DFT results

When the second intermediate in the aqueous cleavage of the Hf-O bond of Hf(OH)3-OHf(OH)3 (a cluster model of HfO2) by HF2⁻ (6 further explicit waters, etchant at 1 mol/L, a path on which the metal first binds the new group; at this point: with the bond whole and a new group other than water on the metal) is calculated with ωB97M-V/SMD//B3LYP-D4, the Hf-O Wiberg bond order (bond to the leaving group) is 0.49, the intrinsic atomic orbital charge on the central Hf is 1.79 e and the intrinsic atomic orbital charge on the leaving O is -0.81 e.

We ran ωB97M-V/SMD//B3LYP-D4 on the third transition state in the aqueous cleavage of the Hf-O bond of Hf(OH)3-OY(OH)2(H2O) (a cluster model of doped or mixed HfO2) by HF2⁻ (3 further explicit waters, etchant at 1 mol/L, a path on which the metal first binds the new group; at this point: Hf-O breaks) and found that its Hf-O Wiberg bond order (bond to the leaving group) is 0.12, its intrinsic atomic orbital charge on the central Hf is 1.76 e and its intrinsic atomic orbital charge on the leaving O is -0.85 e.